First-principles data

Ti2TaNbC3 (R3m, rhombohedral), point defect Nb_i^{0}, 28-atom supercell, elemental reference states by mBEEF (remark: doubtful: it includes the strain energy of another functional's geometry) => formation enthalpy 5.05 eV
Hf3W3C4Si2 (P3m1, trigonal), point defect v_Hf^{0} (site 3 of 3), 48-atom supercell, elemental reference states by HSE06 (remark: doubtful: it includes the strain energy of another functional's geometry) => formation enthalpy 6.55 eV
NbW6Mo5 (Immm, orthorhombic), point defect v_Mo^{0} (site 1 of 3), 24-atom supercell, elemental reference states by PBEsol => formation enthalpy 4.02 eV
Ge15C (P1, triclinic), point defect v_Ge^{0} (site 3 of 15), supercell of 32 atoms, under germanium-rich conditions by SOGGA11 (remark: doubtful: it includes the strain energy of another functional's geometry) => formation enthalpy 1.66 eV
TiCoAl4 (Amm2, orthorhombic), point defect Al_Co^{0}, 36-atom supercell, elemental reference states by r2SCAN+rVV10 => formation enthalpy 0.52 eV
Mg4Bi3 (I-43d, cubic), point defect v_Bi^{0}, supercell of 28 atoms, under bismuth-rich conditions by HSE06 (remark: doubtful: it includes the strain energy of another functional's geometry) => formation enthalpy 0.03 eV
In4Ga3BP8 (P2), neutral In vacancy (site 2 of 4), 32-atom cell, from the pure elements by MACE-MPA-0 (machine-learned potential) => formation enthalpy 2.27 eV
Pd2Ni2AgIn5 (P3m1, trigonal), point defect v_In^{0} (site 5 of 5), 30-atom supercell, elemental reference states by LDA (remark: doubtful: it includes the strain energy of another functional's geometry) => formation enthalpy 2.85 eV